formula	symmetry	case	theory	remark	result
Ta4VC4	I4/m	-	MACE-MPA-0 (machine-learned potential)	-	shear modulus (VRH average) 153.1 GPa; VRH-averaged elastic modulus E 382.8 GPa; C11 416.4 GPa; C12 141.2 GPa; C13 145.4 GPa; C33 649.2 GPa
Fe2P-type Pt2Ge	-	-	MACE-MPA-0 (machine-learned potential)	-	shear modulus (VRH average) 27.81 GPa; VRH-averaged elastic modulus E 79.61 GPa; C11 233.6 GPa; C12 191.8 GPa; C13 175.7 GPa; C33 203.7 GPa
CoCuO4	Cmmm	lattice fixed to that of IrCuO4	PBEsol	doubtful	shear modulus (VRH average) 36.21 GPa; VRH-averaged elastic modulus E 90.87 GPa; Poisson's ratio ν_H in the Hill approximation 0.255; polycrystalline longitudinal elastic wave velocity v_l 4.674 km/s; polycrystalline transverse sound velocity 2.681 km/s; Debye temperature from elastic wave velocities 408.2 K
MnFe14Co	Cmmm	-	PET-OMat-S (machine-learned potential)	-	shear modulus (VRH average) 83.56 GPa; VRH-averaged elastic modulus E 210.1 GPa; Poisson's ratio ν_H in the Hill approximation 0.257; polycrystalline longitudinal elastic wave velocity v_l 5.595 km/s; polycrystalline transverse sound velocity 3.199 km/s; Debye temperature from elastic wave velocities 470.4 K
TaV3Co4Ge4	Cc	-	MACE-MPA-0 (machine-learned potential)	-	shear modulus (VRH average) 69.89 GPa; VRH-averaged elastic modulus E 187.5 GPa; Γ-point frequency of the computational cell's topmost phonon branch 308.8 cm-1; energy relative to the Pm ordering 0.738 meV atom⁻¹; Poisson's ratio ν_H in the Hill approximation 0.342; polycrystalline longitudinal elastic wave velocity v_l 5.691 km/s
Mn4PdFe	Amm2	-	MACE-MPA-0 (machine-learned potential)	-	shear modulus (VRH average) 58.53 GPa; VRH-averaged elastic modulus E 148.2 GPa; Poisson's ratio ν_H in the Hill approximation 0.266; polycrystalline longitudinal elastic wave velocity v_l 4.593 km/s; polycrystalline transverse sound velocity 2.595 km/s; Debye temperature from elastic wave velocities 373.6 K
Co3CuInBi	P3m1	-	PET-OMat-S (machine-learned potential)	-	shear modulus (VRH average) 26.63 GPa; VRH-averaged elastic modulus E 74.48 GPa; C11 183.5 GPa; C12 103.9 GPa; C13 83.89 GPa; C33 187.9 GPa
Mg4PdPt2	R-3m	-	MACE-MPA-0 (machine-learned potential)	-	shear modulus (VRH average) 36.92 GPa; VRH-averaged elastic modulus E 96.08 GPa; C11 134.6 GPa; C12 61.73 GPa; C13 50.78 GPa; C33 130.4 GPa
MoPdSe4	P21/c	-	SevenNet-0 (machine-learned potential)	-	shear modulus (VRH average) 19.36 GPa; VRH-averaged elastic modulus E 53.74 GPa; Poisson's ratio ν_H in the Hill approximation 0.388; polycrystalline longitudinal elastic wave velocity v_l 3.856 km/s; polycrystalline transverse sound velocity 1.650 km/s; Debye temperature from elastic wave velocities 203.9 K
ZnAl2GeO6	P-3m1	-	SevenNet-l3i5+D3(BJ) (machine-learned potential)	-	shear modulus (VRH average) 50.28 GPa; VRH-averaged elastic modulus E 127.5 GPa; C11 291.5 GPa; C12 128.4 GPa; C13 35.81 GPa; C33 71.88 GPa
Hf3ZrFe8	R3m	-	PET-OMat-S (machine-learned potential)	-	shear modulus (VRH average) 65.24 GPa; VRH-averaged elastic modulus E 164.3 GPa; C11 205.6 GPa; C12 70.44 GPa; C13 65.29 GPa; C33 209.3 GPa
Cs2SnCl5Br	I4mm	lattice fixed to that of Cs2GeCl5Br	r2SCAN	-	shear modulus (VRH average) 8.07 GPa; VRH-averaged elastic modulus E 20.67 GPa; C11 27.10 GPa; C12 7.64 GPa; C13 12.28 GPa